First-principles data

According to r²SCAN, an O atom (bonded to 3 Ga; 3.73 Å from the defect) at interstitial H (charge -1; as a hydroxyl; nearest metals Ga at 2.3 Å, Zn at 2.4 Å, Ga at 2.6 Å, Ga at 2.7 Å and Zn at 2.8 Å) in amorphous Ga-Zn oxide (Ga:Zn = 1:2) (remark: such values missed their lab check; a learned potential made the glass; it may ionize in a larger cell; metals trap two of the electrons, and in HSE06 such forms are almost never as stable as charge +1) has an electric quadrupole coupling constant C_Q of the O-17 nucleus of 5.95 MHz and a quadrupolar asymmetry of 0.12.
At the HSE06 on r²SCAN geometries level, an O atom (bonded to 1 In and 2 Ga; to 2 In and 1 Ga without the defect; 3.46 Å from the defect) at interstitial H (charge -1; as a hydroxyl; nearest metals Ga at 2.4 Å, In at 2.6 Å, Ga at 2.6 Å, Ga at 2.9 Å and In at 3.2 Å) in amorphous In-Ga-O with In:Ga = 1:5 (remark: such values missed their lab check; a learned potential made the glass; metals trap two of the electrons, and in HSE06 such forms are almost never as stable as charge +1; includes a lasting rearrangement of the glass) shows an electric quadrupole coupling constant C_Q of the O-17 nucleus of 3.76 MHz.
At the r²SCAN with semicore states level, an O atom (bonded to 1 In and 2 Ga at 1.83 to 2.20 Å) in amorphous In-Ga-O with In:Ga = 1:1 (defect-free, quenched sample 8) (remark: such values missed their lab check; a learned potential made the glass) shows an electric quadrupole coupling constant C_Q of the O-17 nucleus of 4.76 MHz.
According to LAK on r²SCAN geometries, an O atom (bonded to 1 In and 3 Zn at 1.85 to 2.18 Å) in amorphous In-Ga-Zn-O (In:Ga:Zn = 1:3:6) (defect-free, quenched sample 8) (remark: such values missed their lab check; a learned potential made the glass) has an electric quadrupole coupling constant C_Q of the O-17 nucleus of -1.52 MHz.
At the r²SCAN with semicore states level, an O atom (bonded to 3 In and 1 Zn at 1.89 to 2.23 Å) in amorphous In-Zn-O with In:Zn = 1:1 (defect-free, quenched sample 5) (remark: such values missed their lab check; a learned potential made the glass) shows an electric quadrupole coupling constant C_Q of the O-17 nucleus of -2.26 MHz.
At the r²SCAN level, an O atom (bonded to 4 In; 3.69 Å from the defect) at two interstitial H from a split H2 (charge 0; as one H on metal and a hydroxyl; the metals nearest to either H are In at 1.8 Å, Zn at 2.3 Å, In at 2.6 Å, In at 2.8 Å and In at 3.2 Å) in amorphous In-Zn-O with In:Zn = 5:1 (remark: such values missed their lab check; a learned potential made the glass) shows an electric quadrupole coupling constant C_Q of the O-17 nucleus of 2.68 MHz and a quadrupolar asymmetry of 0.04.
According to r²SCAN, an O atom (bonded to 4 Zn; 2.94 Å from the defect) at interstitial H (charge -1; as a hydroxyl; nearest metals Zn at 2.3 Å, Zn at 2.3 Å, Ga at 2.4 Å, Zn at 2.4 Å and Zn at 2.6 Å) in amorphous Ga-Zn oxide (Ga:Zn = 1:5) (remark: such values missed their lab check; a learned potential made the glass; it may ionize in a larger cell; metals trap two of the electrons, and in HSE06 such forms are almost never as stable as charge +1) has an electric quadrupole coupling constant C_Q of the O-17 nucleus of 2.76 MHz and a quadrupolar asymmetry of 0.89.
According to LAK on r²SCAN geometries, an O atom (bonded to 1 In, 1 Ga and 1 Zn; 2.46 Å from the defect) at interstitial H (charge +1; as a hydroxyl; nearest metals Zn at 2.3 Å, Ga at 2.5 Å, Zn at 2.5 Å, In at 2.7 Å and Ga at 2.9 Å) in amorphous In-Ga-Zn-O (In:Ga:Zn = 2:1:2) (remark: such values missed their lab check; a learned potential made the glass) has an electric quadrupole coupling constant C_Q of the O-17 nucleus of 5.10 MHz.
At the LAK on r²SCAN geometries level, an O atom (of a hydroxyl; neighbours Zn at 2.07 Å (which has 5 O), In at 2.25 Å (4 O), In at 2.27 Å (6 O); H at 0.984 Å; 0.98 Å from the defect) at an O vacancy holding two H (charge +2; as one H on metal and a hydroxyl; the missing O was bonded to 2 In and 2 Zn; nearest metals In at 1.9 Å, Zn at 2.1 Å, Zn at 2.2 Å, Ga at 3.1 Å and In at 3.2 Å) in amorphous In-Ga-Zn-O (In:Ga:Zn = 1:1:4) (remark: such values missed their lab check; a learned potential made the glass) shows an electric quadrupole coupling constant C_Q of the O-17 nucleus of -4.75 MHz and a quadrupolar asymmetry of 0.50.
According to LAK on r²SCAN geometries, an O atom (bonded to 3 Ga; 2.75 Å from the defect) at interstitial H (charge -1; as H on metal; nearest metals Ga at 1.5 Å, Ga at 2.4 Å, Ga at 2.8 Å, Ga at 3.1 Å and Ga at 3.3 Å) in amorphous In-Ga-Zn-O (In:Ga:Zn = 2:3:1) (remark: such values missed their lab check; a learned potential made the glass; usually not the lowest form at this charge; includes a lasting rearrangement of the glass) has an electric quadrupole coupling constant C_Q of the O-17 nucleus of 4.29 MHz.
At the r²SCAN with semicore states level, an O atom (bonded to 1 In and 2 Ga at 1.82 to 2.11 Å) in amorphous In-Ga-O with In:Ga = 1:2 (defect-free, quenched sample 7) (remark: such values missed their lab check; a learned potential made the glass) shows an electric quadrupole coupling constant C_Q of the O-17 nucleus of 6.02 MHz.
According to LAK on r²SCAN geometries, an O atom (bonded to 2 In and 1 Ga; 3.61 Å from the defect) at interstitial H (charge -1; as H on metal; nearest metals In at 1.8 Å, Ga at 1.9 Å, Ga at 2.3 Å, In at 2.6 Å and Ga at 3.7 Å) in amorphous In-Ga-Zn oxide (In:Ga:Zn = 3:2:1) (remark: such values missed their lab check; a learned potential made the glass; usually not the lowest form at this charge; includes a lasting rearrangement of the glass; the sign means little, as η is near 1) has an electric quadrupole coupling constant C_Q of the O-17 nucleus of -4.47 MHz.
According to r²SCAN, an O atom (bonded to 1 In, 1 Ga and 1 Zn; 2.81 Å from the defect) at an O vacancy holding one H (charge +1; as H on metal; the missing O was bonded to 2 Ga and 1 Zn; nearest metals Ga at 1.6 Å, Zn at 2.6 Å, Ga at 2.7 Å, Ga at 2.9 Å and Ga at 3.1 Å) in amorphous In-Ga-Zn-O (In:Ga:Zn = 1:2:1) (remark: such values missed their lab check; a learned potential made the glass) has an electric quadrupole coupling constant C_Q of the O-17 nucleus of 5.01 MHz and a quadrupolar asymmetry of 0.18.
At the r²SCAN with semicore states level, an O atom (bonded to 3 In and 1 Ga at 2.13 to 2.28 Å) in amorphous In-Ga-O with In:Ga = 2:1 (defect-free, quenched sample 6) (remark: such values missed their lab check; a learned potential made the glass) shows an electric quadrupole coupling constant C_Q of the O-17 nucleus of 1.64 MHz.
At the r²SCAN with semicore states level, an O atom (bonded to 3 In and 1 Zn at 1.96 to 2.44 Å) in amorphous In-Zn-O with In:Zn = 2:1 (defect-free, quenched sample 3) (remark: such values missed their lab check; a learned potential made the glass; the sign means little, as η is near 1) shows an electric quadrupole coupling constant C_Q of the O-17 nucleus of -3.14 MHz.
At the LAK on r²SCAN geometries level, an O atom (bonded to 2 Ga and 1 Zn; 3.39 Å from the defect) at interstitial H (charge +1; as a hydroxyl; nearest metals Ga at 2.2 Å, Zn at 2.4 Å, Zn at 2.4 Å, Zn at 2.5 Å and In at 2.7 Å) in a-InGaZnO4 (cooling rate 3 K/ps) (remark: such values missed their lab check; a learned potential made the glass) shows an electric quadrupole coupling constant C_Q of the O-17 nucleus of 4.71 MHz.
At the HSE06 on r²SCAN geometries level, an O atom (bonded to 3 In; 2.64 Å from the defect) at interstitial H (charge -1; as a hydroxyl; nearest metals In at 2.6 Å, Zn at 2.8 Å, In at 2.8 Å, In at 2.9 Å and In at 3.0 Å) in amorphous In-Ga-Zn oxide (In:Ga:Zn = 3:1:1) (remark: such values missed their lab check; a learned potential made the glass; it may ionize in a larger cell; metals trap two of the electrons, and in HSE06 such forms are almost never as stable as charge +1; includes a lasting rearrangement of the glass) shows an electric quadrupole coupling constant C_Q of the O-17 nucleus of 6.01 MHz.
According to LAK on r²SCAN geometries, an O atom (bonded to 2 Ga and 1 Zn; 3.51 Å from the defect) at interstitial H (charge +1; as a hydroxyl; nearest metals Ga at 2.4 Å, Zn at 2.6 Å, Zn at 2.6 Å, Ga at 2.6 Å and Zn at 2.7 Å) in amorphous Ga-Zn-O with Ga:Zn = 1:1 (remark: such values missed their lab check; a learned potential made the glass) has an electric quadrupole coupling constant C_Q of the O-17 nucleus of 5.05 MHz.
At the HSE06 on r²SCAN geometries level, an O atom (bonded to 2 Ga and 1 Zn; 3.38 Å from the defect) at an O vacancy holding one H (charge +1; as H on metal; the missing O was bonded to 2 Ga and 1 Zn; nearest metals Ga at 1.7 Å, Zn at 1.8 Å, Ga at 3.0 Å, Zn at 3.3 Å and Ga at 3.5 Å) in amorphous Ga-Zn-O with Ga:Zn = 2:1 (remark: such values missed their lab check; a learned potential made the glass) shows an electric quadrupole coupling constant C_Q of the O-17 nucleus of 5.62 MHz.
According to LAK on r²SCAN geometries, an O atom (bonded to 3 Ga; 2.75 Å from the defect) (the lower in coupling of 2 such) at interstitial H (charge -1; as H on metal; nearest metals Ga at 1.7 Å, Zn at 1.8 Å, Ga at 2.8 Å, Ga at 3.0 Å and Ga at 3.1 Å) in amorphous In-Ga-Zn-O (In:Ga:Zn = 1:4:1) (remark: such values missed their lab check; a learned potential made the glass; usually not the lowest form at this charge) has an electric quadrupole coupling constant C_Q of the O-17 nucleus of -5.66 MHz.
According to LAK on r²SCAN geometries, an O atom (bonded to 2 In and 1 Ga; 2.98 Å from the defect) at an O vacancy holding two H (charge +2; as one H on metal and a hydroxyl; the missing O was bonded to 3 In and 1 Zn; nearest metals In at 2.1 Å, In at 2.3 Å, Zn at 2.3 Å, In at 2.6 Å and Ga at 3.3 Å) in amorphous In-Ga-Zn-O (In:Ga:Zn = 4:1:1) (remark: such values missed their lab check; a learned potential made the glass) has an electric quadrupole coupling constant C_Q of the O-17 nucleus of 5.51 MHz.
According to LAK on r²SCAN geometries, an O atom (bonded to 2 Ga and 1 Zn at 1.84 to 1.92 Å) in amorphous Ga-Zn oxide (Ga:Zn = 5:1) (defect-free, quenched sample 5) (remark: such values missed their lab check; a learned potential made the glass) has an electric quadrupole coupling constant C_Q of the O-17 nucleus of 4.54 MHz.
According to HSE06 on r²SCAN geometries, an O atom (bonded to 2 Ga and 1 Zn; 3.84 Å from the defect) at an O vacancy (charge +2; the missing O was bonded to 2 Ga and 1 Zn; nearest metals Ga at 1.9 Å, Zn at 2.6 Å, Ga at 2.6 Å, Ga at 3.3 Å and Zn at 3.4 Å) in amorphous In-Ga-Zn-O (In:Ga:Zn = 1:3:2) (remark: such values missed their lab check; a learned potential made the glass; the sign means little, as η is near 1) has an electric quadrupole coupling constant C_Q of the O-17 nucleus of -4.08 MHz.
According to LAK on r²SCAN geometries, an O atom (bonded to 3 Ga; 2.48 Å from the defect) at an O vacancy (charge +2; the missing O was bonded to 3 Ga; nearest metals Ga at 2.1 Å, Ga at 2.1 Å, Ga at 2.2 Å, Ga at 3.1 Å and Ga at 3.1 Å) in a-Ga2O3 (remark: such values missed their lab check; a learned potential made the glass) has an electric quadrupole coupling constant C_Q of the O-17 nucleus of 5.44 MHz.
According to LAK on r²SCAN geometries, an O atom (bonded to 4 Zn at 1.96 to 2.19 Å) in amorphous In-Zn-O with In:Zn = 1:5 (defect-free, quenched sample 6) (remark: such values missed their lab check; a learned potential made the glass) has an electric quadrupole coupling constant C_Q of the O-17 nucleus of -2.11 MHz.
According to r²SCAN, an O atom (bonded to 2 Ga and 1 Zn; 2.98 Å from the defect) at interstitial H (charge +1; as a hydroxyl; nearest metals In at 2.7 Å, In at 2.8 Å, Zn at 2.8 Å, Zn at 2.8 Å and Ga at 3.1 Å) in amorphous In-Ga-Zn-O (In:Ga:Zn = 2:1:3) (remark: such values missed their lab check; a learned potential made the glass; includes a lasting rearrangement of the glass) has an electric quadrupole coupling constant C_Q of the O-17 nucleus of 4.79 MHz and a quadrupolar asymmetry of 0.21.
According to HSE06 on r²SCAN geometries, an O atom (bonded to 2 In and 2 Zn; to 2 In and 1 Zn without the defect; 3.24 Å from the defect) at interstitial H (charge -1; as a hydroxyl; nearest metals Zn at 2.5 Å, Zn at 2.7 Å, In at 2.8 Å, Zn at 2.8 Å and In at 3.1 Å) in amorphous In-Zn-O with In:Zn = 1:2 (remark: such values missed their lab check; a learned potential made the glass; it may ionize in a larger cell; metals trap two of the electrons, and in HSE06 such forms are almost never as stable as charge +1; includes a lasting rearrangement of the glass) has an electric quadrupole coupling constant C_Q of the O-17 nucleus of -2.68 MHz.